Computed values

Calculations on CuZnSn2O6 (R3, rhombohedral) with PBEsol (remark: doubtful: it includes the strain energy of another functional's geometry) yield a ΔE_f of -1.4 eV per atom. With WC, we obtain for ferroelectric LiNbO3 (R3c) (remark: doubtful: it includes the strain energy of another functional's geometry) a ΔE_f of -2.6 eV per atom. In experiments on LiNbO3 (R3c), the formation enthalpy is -1365.2 kJ/mol (hexagonal, 298 K). With SevenNet-0 (machine-learned potential), we obtain for RbZn2BO3Br2 (R32, rhombohedral) a ΔE_f of -1.8 eV per atom. With SCAN, we obtain for MgCd2ZnO4 (P3m1, trigonal) (remark: doubtful: it includes the strain energy of another functional's geometry) a ΔE_f of -1.7 eV per atom. Calculations on ordered Sc0.5In0.5N (Pmmm, orthorhombic) with revPBE (remark: doubtful: it includes the strain energy of another functional's geometry) yield a ΔE_f of -0.6 eV per atom. With SevenNet-0+D3(BJ) (machine-learned potential), we obtain for MgZnSi2O6 (R3, rhombohedral) a ΔE_f of -2.6 eV per atom. Calculations on AgInSe2 (I4_1/amd, tetragonal) with LDA yield a ΔE_f of -0.3 eV per atom. Experiment gives AgInSe2 (I-42d) a formation enthalpy of -241.8 kJ/mol. Calculations on PtNiSi (F-43m, cubic) with LDA yield a ΔE_f of -0.2 eV per atom. Calculations on GdYN2 (P-6m2) with PBEsol yield a ΔE_f of -1.7 eV per atom. With PBE, we obtain for CdHF (F-43m) a ΔE_f of -0.8 eV per atom. Calculations on RuMoN2 (P-3m1, trigonal) with PBE yield a ΔE_f of 0.1 eV per atom. Calculations on Pb3GaPO7 (P6_3mc, hexagonal) with MACE-MPA-0 (machine-learned potential) yield a ΔE_f of -1.7 eV per atom. With r2SCAN, we obtain for NaCl-type AlAs a ΔE_f of -0.3 eV per atom. Measurements on AlAs (cubic, F-43m) find a formation enthalpy of -116.3 kJ/mol (298 K). With SCAN, we obtain for ScP2S4I (P4/mmm, tetragonal) (remark: doubtful: it includes the strain energy of another functional's geometry) a ΔE_f of -0.5 eV per atom. With LDA, we obtain for SnCuO2 (P4/nmm, tetragonal) a ΔE_f of -1.0 eV per atom. Calculations on inverse spinel FeGa2O4 (Imma, orthorhombic) with PBE+U yield a ΔE_f of -2.1 eV per atom. Calculations on Ba3In2O6 (I4/mmm, tetragonal) with rSCAN (remark: doubtful: it includes the strain energy of another functional's geometry) yield a ΔE_f of -2.4 eV per atom. Calculations on NbV3C4 (Pm-3m) with r2SCAN yield a ΔE_f of -0.5 eV per atom. With revTPSS, we obtain for NaLiAu2Te2 (P-3m1, trigonal) (remark: doubtful: it includes the strain energy of another functional's geometry) a ΔE_f of -0.4 eV per atom. With PBE, we obtain for MgCdZn2O4 (P3m1, trigonal) a ΔE_f of -1.6 eV per atom. Calculations on PbHgSeTe (Pmm2) with r2SCAN (remark: doubtful: it includes the strain energy of another functional's geometry) yield a ΔE_f of -0.2 eV per atom. With PBE, we obtain for BVC2 (R3m, rhombohedral) a ΔE_f of 0.4 eV per atom. With LDA, we obtain for a sheet of MoSeTe (remark: doubtful: it includes the strain energy of another functional's geometry) a ΔE_f of -0.3 eV per atom. With PBEsol, we obtain for SnSrZr2O6 (P4/mmm, tetragonal) a ΔE_f of -2.9 eV per atom. Calculations on ZrSi5Ge6 (Pmm2, orthorhombic) with PBE (remark: doubtful: it includes the strain energy of another functional's geometry) yield a ΔE_f of 0.2 eV per atom. Calculations on Al4C2Si (R3m, rhombohedral) with LDA yield a ΔE_f of 0.2 eV per atom. With PBE, we obtain for BaSrHf2O6 (Cmmm, orthorhombic) (remark: doubtful: it includes the strain energy of another functional's geometry) a ΔE_f of -3.3 eV per atom. Calculations on ordered WS1.5Se0.5 (P3m1, trigonal) with rVV10 yield a ΔE_f of -0.8 eV per atom. Calculations on AuAlSTe (R3m) with PBE yield a ΔE_f of -0.4 eV per atom. Calculations on ZrTiC2 (R-3m) with PET-OMAD-S (machine-learned potential) yield a ΔE_f of -0.9 eV per atom. Calculations on ordered Hg0.5Zn0.5Se (P3m1, trigonal) with MACE-MPA-0 (machine-learned potential) yield a ΔE_f of -0.4 eV per atom. Calculations on In2AsP (P-4m2) with PBE yield a ΔE_f of -0.2 eV per atom.